First-principles data

At the r2SCAN meta-GGA level, Ga3CuCo in P-3m1, trigonal shows a theoretical band-gap energy of 0.00 eV.

At the r2SCAN level, GaAs, doped with 10^19.3 cm⁻³ Zn, grown at 600 °C with anion share 0.2 and 10^−1 bar of hydrogen, annealed at 400 °C (remark: an upper limit) shows a log10 of the compensating charge concentration in cm⁻³ of 12.

According to r2SCAN meta-GGA, a H interstitial defect (H_i) in W2ScB4 in Immm, orthorhombic has a binding energy of a single interstitial H atom of -1.51 eV, an effective volume of one added hydrogen atom of 2.9 Å3 and a change in total magnetic moment of the cell on adding one H atom of 0.00 μB.

According to r2SCAN+rVV10, delta-uranic oxide has a magnetic moment of 0.00 μ_B/atom.